We ran r²SCAN+rVV10 shifted to the HSE06 gap on Cs2NbI2Br4 (space group I4/mmm, No. 139) and found that its computed absorption onset relative to the band gap is 0.45 eV, its direct absorption edge (α = 10 μm⁻¹) is 1.60 eV, its direct optical absorption coefficient α at λ = 589 nm is 0.00 per μm and its ideal solar cell efficiency η (thickness L = 0.5 μm, direct absorption) is 10.6 %. When CaSi3 (space group I4/mmm, No. 139) is calculated with DFT (r2SCAN), the stiffness coefficient c11 is 132 GPa, the stiffness coefficient c12 is 29.6 GPa, the stiffness coefficient c13 is 26.8 GPa, the stiffness coefficient c33 is 119 GPa, the stiffness coefficient c44 is 41.9 GPa and the stiffness coefficient c66 is 63.1 GPa. When BaCaNb4O12 (space group P4/mmm, No. 123) is calculated with DFT (r2SCAN), the VB1–VB2 splitting is 0.00 eV. When Ba3Au4 (space group R-3, No. 148) is calculated with DFT (r2SCAN), the average volume per atom is 30.7 Å3/atom. We ran DFT (r2SCAN) on LaAu10Zn2 (space group Fmmm) and found that its Zn NQCC (absolute value) is 8.14 MHz and its Zn NQR frequency ν_NQR (highest line) is 2.39 MHz. We ran DFT (r2SCAN) on HfFeGa5 (space group P4/mmm, No. 123) and found that its DOS at EF is 0.36 per eV per atom. When EuSnSi3O9 (space group P-6c2, No. 188) is calculated with DFT (r2SCAN), the absolute value of the spin moment μS at the Eu site (SOC included) is 6.79 μB and the total spin magnetization with SOC is 6.97 μB per formula unit. When Ca2GeO4 (space group Pnma, No. 62) is calculated with DFT (r2SCAN), the stiffness coefficient c44 is 54.8 GPa, the stiffness coefficient c55 is 55.4 GPa and the stiffness coefficient c66 is 44.4 GPa. When LaPdGa2 (space group Cmmm, No. 65) is calculated with DFT (r2SCAN), the bandwidth of hyperbolic dispersion is 0.00 eV and the average interband ε₂ between 800 and 2500 nm is 30. When RbNi(CN)2Cl (space group I4/mmm, No. 139) is calculated with r²SCAN shifted to the HSE06 gap, the n⊥c (λ = 589 nm) is 1.77 and the c-axis refractive index at 589 nm is 1.76. When C5H5ClCuN3O2 (space group P2_1/c, No. 14) is calculated with r²SCAN+rVV10, the electron effective mass m* is 4.80 m₀. We ran DFT (r2SCAN) on Ca2ZrSnN4 (space group P2/m, No. 10) and found that its hole effective mass along [010] is 0.29 m₀, its effective hole mass mh parallel to [101] is 0.76 m₀ and its hole mass 2° off [10−1] is 3.0 m₀. When α-Na2PtO3 is calculated with DFT (r2SCAN), the formation energy relative to the convex hull is 6 meV/atom, the E_coh is 4.06 eV atom⁻¹, the D_calc is 7.16 g/cm³ and the SOC-corrected formation energy is -1.345 eV atom⁻¹. We ran r²SCAN+rVV10 on CsRbIn2Br8 (space group I-4, No. 82) and found that its Rb NQCC (absolute value) is 1.19 MHz and its Rb NQR frequency ν_NQR (highest line) is 0.593 MHz. We ran r²SCAN+rVV10 on Sn5AsTe4 (space group I4/mmm, No. 139) and found that its density of states at the Fermi energy including spin-orbit interaction is 0.38 per eV per atom. We ran DFT (r2SCAN) on TaV3Ru6 (space group P21/m) and found that its nearest-neighbour bond length d(V–Ru) is 2.41 Å, its shortest Ru–Ru distance is 2.64 Å and its nearest-neighbour bond length d(Ta–Ru) is 2.66 Å. We ran r²SCAN+rVV10 on C6H4N2O4 (space group P2_1/c, No. 14) and found that its m*_DOS (electrons) is 6.3 m₀, its effective DOS Nc (T = 300 K) is 4e+20 cm⁻³, its spacing of the two lowest CBs is 0.00 eV, its effective mass (holes) is 6.9 m₀, its mdh* is 12 m₀ and its effective density of states at the valence band edge at 300 K is 1e+21 cm⁻³. We ran r²SCAN + SOC on BaMgSiS4 (space group P2_1/m, No. 11) and found that its valence-band spin splitting is 0.00 meV, its linear-in-k valence-band spin-splitting parameter is 0.00 eV Å, its energy separation of the spin-split conduction bands is 0.00 meV and its CB spin-splitting coefficient α is 0.00 eV Å. When ScZrRuZn (space group P4mm, No. 99) is calculated with DFT (r2SCAN), the R at λ = 450 nm is 48 %, the R at λ = 550 nm is 54 %, the R at λ = 633 nm is 56 % and the R at λ = 650 nm is 56 %. When CsBaCrF6 (space group Imma, No. 74) is calculated with r²SCAN+U shifted to the HSE06 gap, the RI at 589 nm (along a) is 1.49, the n (E ∥ b, λ = 589 nm) is 1.51 and the c-axis refractive index at 589 nm is 1.51. When MgRhCuZn (space group F-43m) is calculated with DFT (r2SCAN), the real part of the relative permittivity at 633 nm is -8.9 and the dielectric loss factor ε″ at 633 nm wavelength is 12. When SrFe2(SO3)4 (space group P2/m, No. 10) is calculated with r²SCAN+U, the nearest-neighbour bond length d(S–O) is 1.51 Å, the nearest-neighbour bond length d(Fe–O) is 1.98 Å and the nearest-neighbour bond length d(Sr–O) is 2.62 Å. When Ni14PtAu (space group Amm2, No. 38) is calculated with DFT (r2SCAN), the density of states at the Fermi energy including spin-orbit interaction is 0.90 per eV per atom. We ran DFT (r2SCAN) on Sc2Ag2Ga3 (space group Cmcm) and found that its Sc 3d partial density of states at the Fermi level per eV per Sc atom is 1.06, its Ag 4d partial density of states at the Fermi level per eV per Ag atom is 0.11, its Ga 4s partial density of states at the Fermi level per eV per Ga atom is 0.028 and its Ga 4p partial density of states at the Fermi level per eV per Ga atom is 0.46.